Computed values

When the reaction Si2H6* → SiH3SiH2* + H* on Si-terminated NbSi2(10-12) precovered with 9.1 Cl per nm² (1.53 nm² cell) is calculated with harmonic transition-state theory on r2SCAN+rVV10//rev-vdW-DF2 (remark: the same calculation in rev-vdW-DF2 missed its lab check on clean surfaces' barriers; the surface itself rearranges; the layer rearranges into a lower form than its reference; an adsorbed state may be short-lived; it may split as it lands; the layer has a lower arrangement that the search missed; counts from the reactant's rearranged layer; the top may be too high, as its layer is in a higher form than the reactant's; the search may have missed a lower arrangement of the layer; may include a further rebuilding of the surface; the barrier may be far too high, as the top wasn't joined to the reactant; getting through the layer probably has a higher barrier; no saddle, as the path falls straight to the products), the log10 of the forward rate constant in s⁻¹ (200 °C) is -0.2, the log10 of the forward rate constant in s⁻¹ (300 °C) is 1.6 and the log10 of the forward rate constant in s⁻¹ (400 °C) is 2.9.
When a metal with a share of the trapped electrons at an O vacancy holding one H (charge -1; with two electrons trapped on metals) in amorphous phase of In-Ga-Zn-O with 1:2:1 cation stoichiometry is calculated with LAK ΔSCF on r2SCAN geometries (remark: not checked against measurements; a learned potential made the glass; without the cell's charged background, about 0.2 eV higher per unit of positive charge; some sites may ionize in a larger cell; some sites aren't minima in HSE06; some sites include a lasting rearrangement of the glass; most sites are probably less stable than at charge +1), the core-level In 3d binding-energy shift (relative to its element's mean in the defect-free film, mean over the 3 sites where it's bonded to 3 O) is -0.66 eV, the core-level In 3d binding-energy shift (relative to its element's mean in the defect-free film, mean over the 13 sites where it's bonded to 4 O) is -0.49 eV and the core-level In 3d binding-energy shift (relative to its element's mean in the defect-free film, mean over the 3 sites where it's bonded to 5 O) is -0.59 eV.
When the band of the bend of CH bonded to two C and Ir (mixed with the C-C stretch of CH bonded to two C and Ir; the 5th highest in wavenumber of 6 such; 4 modes per cell) at the reacting site after the step RuCp2 → Ru(C5H5)* + C5H5* on Ir(111) with 0.25 ML of O in fcc hollows, (2×2) (cell covering 1.0 square nanometres) is calculated with r2SCAN+rVV10 (remark: such values missed their lab check in r2SCAN+rVV10; the product may have lower forms), the harmonic wavenumber of the band's lowest mode is 930 cm-1 and the harmonic wavenumber of the band's highest mode is 977 cm-1.
We ran rev-vdW-DF2 on the O*-driven removal of the hfac ligand from Ru(hfac)* as adsorbed CF₃C(O)₂CHC(CF₃)O on ruthenium(0001), leaving Ru* (hfac: hexafluoroacetylacetonate) (remark: this method missed its lab check; the saddle is only one stage's, and another may be higher; the barrier may be far too high, as the path may not begin at the reactant's lowest pose; DFT didn't follow the whole path) and found that its activation barrier from the separately adsorbed reactants is 1.65 eV.
We ran HSE06 on interstitial H near the interface of Al2O3 on As-terminated GaAs(001) (1.0 Å into the GaAs from interface 2, the lower As-terminated (001) face of GaAs against Al2O3, bonded to 1 As at charge +1, bonded to 1 As at charge -1) (remark: one site in one model) and found that its net spin moment (charge state +1) is 0.00 μB, its length of the H atom's shortest bond, to As (charge state +1) is 1.522 Å and its intrinsic atomic orbital (IAO) charge of the H atom (charge state +1) is -0.02 e.
When TiF₃ on the Si/Ti-terminated C54 TiSi₂(131) surface (a < b < c setting) is calculated with detailed balance with unit sticking on rev-vdW-DF2 (remark: this method missed its lab check on binding energies), the log10 of the desorption rate constant in s⁻¹ (200 °C) is -23.2, the log10 of the desorption rate constant in s⁻¹ (300 °C) is -16.1 and the log10 of the desorption rate constant in s⁻¹ (400 °C) is -11.1.
We ran r2SCAN+rVV10//rev-vdW-DF2 on breakdown of Mo(PF₂)(PF₃)₃ already adsorbed on molybdenum (110) into Mo(PF₂)(PF₃)₂* and PF₃* (remark: the same calculation in rev-vdW-DF2 missed its lab check; no saddle, as the path falls straight to the products) and found that its energy of the proposed path's top above the adsorbed reactant is 0.28 eV.
When the aqueous cleavage of the Zn-O bond of Zn(OH)(H2O)2-OGa(OH)2(H2O) (a cluster model of an oxide of In, Ga, Zn or Sn, such as IGZO or ITO) by HF with H3O⁺ (with 3 extra waters treated explicitly, 1 mol L⁻¹ preassembled etchant, metal first coordinates the incoming group) is calculated with ωB97M-V/SMD//B3LYP-D4 (remark: this method missed its lab check; the metal has fewer neighbors than in many solids, so may react far more easily than its film; the metal may hold too few waters; ωB97M-V's barriers on metals are below measured ones; forms with a further bridge, which can be much lower, were left out), the Gibbs energy barrier at 25 °C (largest rise from the reactants or any minimum reached first) is 31.1 kJ/mol and the log10 of the Eyring rate per bond in s⁻¹ (25 °C, 1 mol/L of preassociated etchant) is 7.3.